Calculated properties

4H-carborundum, As-B pair (AsSi–BC), 4H polytype, charge +1, spin 1/2, on the quasi-cubic site of C and the quasi-cubic site of Si, about C1 symmetry, nucleus: Si with 3 C at 1.87 to 1.90 Å and 1 B at 2.00 Å, 2.0 Å from the atom with the most spin | HSE06 (remark: probably depends on the cell's size; the isotropic part lacks core polarization) | eigenvalue of A(²⁹Si) closest to zero: 14.2 MHz | intermediate-magnitude principal value of the ²⁹Si hyperfine tensor: 15.8 MHz | silicon-29 hyperfine interaction along the principal axis of strongest coupling: -33.0 MHz